Calculated properties

| formula | space group | system | method | remark | smallest-magnitude principal value of the ⁶⁹Ga hyperfine tensor [MHz] | intermediate-magnitude principal value of the ⁶⁹Ga hyperfine tensor [MHz] | principal value of A(⁶⁹Ga) with the greatest magnitude [MHz] |
|---|---|---|---|---|---|---|---|
| wurtzite GaN | P63mc | Na on Ga's site, charge +1, spin 3/2, about C3v symmetry, nucleus: Ga with 4 N at 1.92 to 1.96 Å, 1.96 Å from the atom with the most spin, mean of 3 alike | HSE06 hybrid DFT | the isotropic part lacks core polarization | -29.2 | -31.7 | -32.4 |